[HSE06] ordered GeSe0.75S0.25 [P-1], I_{Se} center, ordered alloy, Wyckoff position 2i, coordinated by 3 Ge at an average distance of 2.57 Å: nearest-neighbor I-Ge distance (charge state +1) = 2.83 Å, off-center displacement of I (charge state +1) = 0.02 Å, nearest-neighbor I-Ge distance (charge state -1) = 2.95 Å, off-center displacement of I (charge state -1) = 0.11 Å